Simulation summary

Within r2SCAN+U, NaMnAsPO7 (P1) is found to have a mass density of 3.85 g cm⁻³ and an energy relative to the most stable decomposition products of 11 meV/atom.